Computed values

Task: estimate the PBE0-D3(BJ) result for the gas-phase reaction Y(iBu)3 → Y(iBu)2 + iBu.
Answer: length of the Y-C bond to the dissociating ligand before dissociation 2.353 Å, Wiberg-Mayer bond order to the leaving group (total) 0.71, relaxed force constant of the cleaved bond, before cleavage 143 N/m, net charge on the dissociating ligand in the undissociated reactant from Bader analysis -0.65 e and bond snapping energy (electronic, unrelaxed fragments) 321 kJ mol⁻¹

Task: estimate the PBEsol on rescaled r²SCAN geometries result for a suspended (001)-oriented film, 0.35 nm in thickness, of Ni₂Si (Pnma) (6-atomic-layer slab, both surfaces Ni-terminated, unrelaxed spacing of 0.64 Å to the subsurface Si layer, T = 300 K, transport along [010]) (remark: not checked against measurements).
Answer: ballistic conductance per unit width 5.56 G₀/nm, ballistic conductance per unit cross-sectional area 1.23 ×10¹⁵ S/m², Sharvin conductance per unit area relative to the bulk value 1.86 and conductivity normalised by its bulk value at the same constant τ 2.38